Calculated properties

According to transition-state theory on ωB97M-V//r²SCAN+rVV10, the reaction O-H* + CoCp(CO)2 → O-Co(CO)2* + CpH (CoCp(CO)2 = dicarbonyl(cyclopentadienyl)cobalt) at a full inhibitor layer of (dimethylamino)trimethylsilane (bound by SiMe3(NMe2) + H* → SiC3H9* + C2H7N; 2.8 per nm²), less one molecule per cell, on amorphous SiO2 with 4.1 OH per nm² (1.45 nm² cell, gas at 10 Pa) (remark: not checked against measurements; one patch of a glass that a learned potential made; the slab has a lower form; with estimated vibrations) has a lg(k/s⁻¹) for the reaction starting from the adsorbed state, 250 °C of -10.9.
According to transition-state theory on rev-vdW-DF2//r²SCAN+rVV10, the reaction [C4H9S]* + Ru(C6H6)(chd) → [C4H9S]Ru(C6H6)* + chd (Ru(C6H6)(chd) = (benzene)(1,3-cyclohexadiene)ruthenium) at a full inhibitor layer of butanethiol (bound by BuSH → C4H9S* + ½ H2; 6.1 per nm²), less one molecule per cell, on bare Cu(111) (1.48 nm² cell, gas at 10 Pa) (remark: not checked against measurements; from a constrained structure, not a true saddle; its electronic state is in doubt; with estimated vibrations) has a lg(k/s⁻¹) for the reaction starting from the adsorbed state, 250 °C of -28.6.
At the transition-state theory on optB88-vdW//r²SCAN+rVV10 level, the reaction O-H* + Hf(MeCp)2Me(OMe) → O-Hf(MeCp)2Me* + MeOH (Hf(MeCp)2Me(OMe) = methoxo(methyl)bis(methylcyclopentadienyl)hafnium) at a full inhibitor layer of ethanol (bound by EtOH + OH* → C2H5O* + H2O; 5.9 per nm²), less one molecule per cell, on amorphous HfO$_{2}$ with 6.7 OH/nm² (lateral cell area 1.19 nm², under 10 Pa of gas) (remark: not checked against measurements; a spectator ligand has slipped on or left its metal; one patch of a glass that a learned potential made; with estimated vibrations) shows a lg(k/s⁻¹) for the reaction starting from the adsorbed state, 250 °C of -16.5.
According to transition-state theory on rev-vdW-DF2//r²SCAN+rVV10, the reaction [C2H5O]* + Mo(cht)(CO)3 → [C2H5O]Mo(cht)(CO)2* + CO (Mo(cht)(CO)3 = tricarbonyl(cycloheptatriene)molybdenum) at a full inhibitor layer of ethanol (bound by EtOH → C2H5O* + ½ H2; 6.7 per nm²), less one molecule per cell, on clean W(110) surface (lateral cell area 1.48 nm², under 10 Pa of gas) (remark: not checked against measurements; from a constrained structure, not a true saddle; other bonds change too; the reference layer relaxed to a lower form; the top is only an upper limit; the top may be a constrained point on the way into the layer; with estimated vibrations) has a lg(k/s⁻¹) for the reaction starting from the adsorbed state, 250 °C of -6.4.